Computed values

crystal	symmetry	theory	remark	result
tetragonal NbAlN	P4/nmm	r²SCAN+rVV10	-	mean density of states in a window of roughly ±0.2 eV centred on EF 0.368 states/eV per atom
tetragonal UNiGa5	P4/mmm	HSEsol	not the ground state; doubtful: the cells may be in different spin or electronic states, so their differences needn't come from the stated change	mean density of states in a window of roughly ±0.2 eV centred on EF 0.268 states/eV per atom
Mn2CSb	P63/mmc	OFR2	-	mean density of states in a window of roughly ±0.2 eV centred on EF 0.481 states/eV per atom; degree of spin polarisation around EF -16.49 %; largest single-site spin moment (m_max) 2.486 μ_B
orthorhombic MnPt4Cu3	Pmmm	HSE06	-	mean density of states in a window of roughly ±0.2 eV centred on EF 0.319 states/eV per atom; degree of spin polarisation around EF 2.92 %; largest single-site spin moment (m_max) 4.360 μ_B